r2SCAN meta-GGA gives a neutral B_i center in Zr5CN4 [Immm] (30 atoms per supercell) a density of states within about 0.4 eV of the Fermi level of 0.279 states/eV per atom.